## a-InGaZnO4 at a low density of 4.75 g/cm³, O atom (neighbours In at 2.09 Å (which has 5 O), In at 2.12 Å (5 O), In at 2.15 Å (4 O); 2.46 Å from the defect) at an O vacancy (charge 0; the missing O was bonded to 3 In; nearest metals In at 1.7 Å, In at 1.9 Å, In at 2.0 Å, Zn at 3.1 Å and Zn at 3.4 Å), broadened by 1 eV, energy scale aligned to the experimental peak of ZnO
r²SCAN with half a core hole results
remark: not checked against measurements; a learned potential made the glass
peak cross-section of the O K-edge absorption (1st of 4 peaks): 1.04 Mb
peak cross-section of the O K-edge absorption (2nd of 4 peaks): 0.81 Mb
peak cross-section of the O K-edge absorption (3rd of 4 peaks): 0.72 Mb
peak cross-section of the O K-edge absorption (4th of 4 peaks): 0.69 Mb